AM05 run on ordered TaAs0.25P0.75 (Cm, monoclinic) (remark: doubtful: it includes the strain energy of another functional's geometry) finished: formation energy = -0.91 eV per atom